dried amorphous SiO2, with strained, exposed Si and 1.4 free OH per nm², C atom (bonded to H, C and N; one of 2 alike) of intact adsorbed 1,3-dimethylimidazol-2-ylidene, coverage 0.69 per nm²
functional: HSE06 ΔSCF on r2SCAN+rVV10 geometries
remark: not checked against measurements; one small patch, and a learned potential made the glass; the surface is metastable, as it has a lower form
core-level C 1s binding-energy shift (relative to C bonded to H, C and N in gaseous IMe): 1.50 eV

Ru(0001)-(2×2) with 0.25 ML of O in hcp sites, Br atom (in Br2Si; bonded to Si) of reacted SiBr4 (split into Br2Si (on O and Ru) and 2 × Br (on Ru)), areal coverage of 0.99 per square nanometer
functional: PBEsol ΔSCF on r2SCAN+rVV10 geometries
remark: its lab check passed, but had no case like this; other products may be lower
Br 3d5/2 BE (vs. EF, one-point calibration to experiment): 68.83 eV

copper (Cu) (space group Fm-3m), substitutional-interstitial W-N pair (W on the Cu site), supercell of 108 sites, pair distance 1.86 Å, 4 shared host neighbours, N with 5 neighbouring Cu
functional: RPBE on rescaled r2SCAN geometries
remark: not checked against measurements
Eb (positive if bound): 1.413 eV

the gas-phase ion-pair formation e⁻ + SiOI → SiI⁺ + O⁻ + e⁻
functional: B2GP-PLYP-D3(BJ)//ωB97X-D3(BJ)
remark: not checked against measurements
thermochemical reaction threshold ΔE(0 K): 11.43 eV

an N dangling bond (backed by three Ga) near the interface of SiO2 on the polar faces of GaN, 1.1 Å into the GaN from interface 2, the N face, (000-1), of GaN against SiO2
functional: DFT-HSE06
remark: one site in one model; this method failed its lab check on Si and SiC
(0/-1) charge transition level above the VBM of GaN: 1.71 eV

theta-tantalum(III) nitride, S_Ta defect
functional: DFT-PBEsol
remark: a doubtful electronic state; not checked against measurements
lowest principal value of the force dipole tensor (positive when it dilates the crystal): 1.4 eV
intermediate eigenvalue of the elastic dipole tensor (positive for lattice expansion): 3.8 eV
highest principal component of the elastic dipole tensor, P_max (positive for expansion of the host): 3.8 eV

diamond cubic elemental silicon, (N_Si–Au_Si) defect complex, charge -1, spin 1/2, about Cs symmetry, nucleus: N with 3 Si at 1.84 Å, part of the defect, 3.07 Å from the atom with the most spin
functional: r2SCAN on HSE06 geometries
¹⁴N quadrupole coupling constant e²qQ/h: -3.12 MHz
net unpaired spin inside the atomic Voronoi polyhedron: 0.007 electrons

the gas-phase ion-pair formation e⁻ + Si(OH)(OtBu)2 → Si(OH)(OtBu)⁺ + OtBu⁻ + e⁻
functional: B2GP-PLYP-D3(BJ)//ωB97X-D3(BJ)
remark: not checked against measurements
thermochemical reaction threshold ΔE(0 K): 9.49 eV